Computed values

compound & symmetry & functional & result \\
\hline
hexagonal cesium nickel chloride (CsNiCl$_{3}$) & #194 & r2SCAN+U+rVV10 & absolute value of the nuclear quadrupole coupling constant of nickel 0.725 MHz; highest nuclear quadrupole resonance frequency of nickel 0.362 MHz; chlorine electric field gradient (V$_{zz}$) -8.49 ×10²¹ V/m²; Cl-site field-gradient asymmetry parameter 0.44; absolute value of the nuclear quadrupole coupling constant of chlorine 16.8 MHz; highest nuclear quadrupole resonance frequency of chlorine 8.66 MHz \\
PdAu6Al & Amm2 & r2SCAN & absolute value of the nuclear quadrupole coupling constant of aluminum 2.23 MHz; highest nuclear quadrupole resonance frequency of aluminum 0.596 MHz \\
tetragonal zirconium copper germanide (ZrCu$_{4}$Ge$_{2}$) & #136 & r2SCAN & absolute value of the nuclear quadrupole coupling constant of copper 4.89 MHz; highest nuclear quadrupole resonance frequency of copper 2.77 MHz; germanium electric field gradient (V$_{zz}$) 5.08 ×10²¹ V/m²; Ge-site field-gradient asymmetry parameter 0.56; absolute value of the nuclear quadrupole coupling constant of germanium 24.1 MHz; highest nuclear quadrupole resonance frequency of germanium 3.91 MHz \\
C17H20ClN & P21 & r2SCAN+rVV10 & absolute value of the nuclear quadrupole coupling constant of chlorine 64.3 MHz; highest nuclear quadrupole resonance frequency of chlorine 32.2 MHz \\
monoclinic C$_{9}$H$_{6}$OS & #7 & r2SCAN+rVV10 & absolute value of the nuclear quadrupole coupling constant of sulfur 27.6 MHz; highest nuclear quadrupole resonance frequency of sulfur 15.1 MHz \\
CaCu2Ga5 & Immm & r2SCAN & absolute value of the nuclear quadrupole coupling constant of copper 7.23 MHz; highest nuclear quadrupole resonance frequency of copper 3.75 MHz \\
hexagonal intermetallic LaGaAl & #187 & r2SCAN & absolute value of the nuclear quadrupole coupling constant of gallium 6.30 MHz; highest nuclear quadrupole resonance frequency of gallium 3.15 MHz; aluminum electric field gradient (V$_{zz}$) 0.32 ×10²¹ V/m²; Al-site field-gradient asymmetry parameter 0.00; absolute value of the nuclear quadrupole coupling constant of aluminum 1.13 MHz; highest nuclear quadrupole resonance frequency of aluminum 0.339 MHz \\
HfTiN2 & R-3m & r2SCAN & absolute value of the nuclear quadrupole coupling constant of titanium 0.624 MHz; highest nuclear quadrupole resonance frequency of titanium 0.134 MHz; nitrogen electric field gradient (V$_{zz}$) -0.03 ×10²¹ V/m² \\